Calculated properties

PBE run on ordered TiSi0.625Ge0.375 in C2/m, no. 12 (remark: doubtful: the average over energy may be far from the value at the Fermi level itself, and can even change the other way) finished: mean density of states in a window of roughly ±0.4 eV centred on E_F = 0.590 states/eV per atom
RPBE run on lonsdaleite (C) in P63/mmc, -0.8% biaxial strain in the (0001) plane finished: m_h* (harmonic average over directions) = 0.456 m0, E_strained − E_unstrained = 2.957 meV atom⁻¹, mean in-plane normal stress in the tension-positive convention = -10.32 GPa [experiment: unstrained C (diamond, Fd-3m): hole mass 1.1 m_e (300 K)]
LDA run on CdO, isolated sheet, in the unit cell of SnO (remark: without LO-TO splitting) finished: highest phonon wavenumber at q = 0 (without LO–TO splitting) = 392 cm^-1
LDA run on LiSn2C4 in Amm2, no. 38 finished: ΔH_f = 0.82 eV per atom
PBE run on CoAgCu2 in P4/mmm, no. 123 finished: average volume per atom = 13.2 Å³/atom
PBEsol run on MnFeTe2 in P-3m1, no. 164 finished: unit cell dimension a = 4.070 Å, unit-cell parameter c = 5.213 Å, mass density = 8.127 g/cc, nearest-neighbor distance averaged over all atoms = 2.617 Å, minimum first-shell coordination distance d_min of Mn = 2.606 Å, maximum distance from Mn to its first-shell neighbors = 2.750 Å
SevenNet-l3i5+D3(BJ) (machine-learned potential) run on ordered InGa0.5Al0.5O3 in P-6m2, no. 187, (11-20) plane strained biaxially by +1.5% finished: average volume per atom = 11.6 Å³/atom
LAK run on HfV2Nb2N5 in R3m, no. 160 finished: mean density of states in a window of roughly ±0.2 eV centred on E_F = 0.587 states/eV per atom